Calculated properties

| compound | space group | method | result |
|---|---|---|---|
| Sc8IrAl2 | Immm, #71 | DFT-r2SCAN | V_zz(Ir) -28.8 ×10²¹ V/m²; (V_xx − V_yy)/V_zz at the Ir site 0.33; absolute value of eQV_zz/h at the iridium nucleus 568 MHz; frequency of the uppermost Ir NQR line 289 MHz |
| YIr4Sn6 | I-42m, #121 | DFT-r2SCAN | V_zz(Ir) -7.56 ×10²¹ V/m²; (V_xx − V_yy)/V_zz at the Ir site 0.42; absolute value of eQV_zz/h at the iridium nucleus 149 MHz; frequency of the uppermost Ir NQR line 76.7 MHz |
| RbBa2Os3O12 | R-3m, #166 | DFT-r2SCAN | V_zz(Os) -17.6 ×10²¹ V/m²; (V_xx − V_yy)/V_zz at the Os site 0.03; absolute value of eQV_zz/h at the osmium nucleus 366 MHz; frequency of the uppermost Os NQR line 183 MHz |
| Ta3Nb4Au | Pmmm, #47 | DFT-r2SCAN | V_zz(Au) 15.9 ×10²¹ V/m²; (V_xx − V_yy)/V_zz at the Au site 0.49; absolute value of eQV_zz/h at the gold nucleus 211 MHz; frequency of the uppermost Au NQR line 110 MHz |